Computed values

According to DFT (PBEsol), Hf$_{2}$RuZn (110) (#123) (slab thickness = 13.6 Å) has a surface energy γ of 1.96 J/m².
According to r2SCAN meta-GGA, Pb$_{4}$Se$_{3}$Te (110) (#123) (slab thickness = 15.5 Å) has a surface energy γ of 0.22 J/m².
At the DFT (PBEsol) level, the (100) surface of BaAl2S4 (P4/nbm) (7.7 Å film) shows a surface energy γ of 0.26 J/m².
At the DFT (PBEsol) level, strontium orthostannate (110) (#64) (slab thickness = 5.2 Å) shows a surface energy γ of 1.09 J/m².
According to r2SCAN meta-GGA, Bi$_{3}$AsTe$_{3}$ (010) (#11) (slab thickness = 6.5 Å) (remark: doubtful: it includes the strain energy of another functional's geometry) has a surface energy γ of 0.36 J/m².
According to SevenNet-0 (machine-learned potential), KCaClBr$_{2}$ (100) (#63) (slab thickness = 8.4 Å) has a surface energy γ of 0.29 J/m².
According to MACE-MPA-0 (machine-learned potential), Y$_{5}$Sc$_{4}$In$_{4}$ (101) (#87) (slab thickness = 13.2 Å) has a surface energy γ of 1.11 J/m².
At the BLYP level, the (100) surface of KMnCl3 (P4/mbm) (3.4 Å film) (remark: not the ground state; doubtful: it includes the strain energy of another functional's geometry) shows a surface energy γ of 0.15 J/m².